Calculated properties

Compound & Space group & Case & Functional & Remark & Result \\
\hline
In3Al5P8 & Cm & - & PBEsol & - & harmonic average of the effective mass of holes over crystal directions 0.290 m_0 \\
NiAs-type BiPt & - & - & PBEsol & - & N(E) within ~0.2 eV of E$_{F}$ 0.456 states/eV per atom; average Fermi velocity 9.015 10⁵ m/s; ħω_p (directional average) 7.175 eV; in-plane Drude plasma frequency 7.494 eV; c-axis Drude plasma frequency 6.492 eV; product of resistivity and electron mean free path, averaged over directions 9.651 10⁻¹⁶ Ω m² \\
O$_{6}$Si$_{2}$Ti & C2, no. 5 & +2% uniaxial strain along [010], other dimensions held & B3LYP & - & computed minimum vertical band gap 6.437 eV \\
Au$_{3}$In & P-6m2, no. 187 & - & LDA & doubtful: it includes the strain energy of another functional's geometry & energy relative to the P-3m1 phase 3.59 meV per atom \\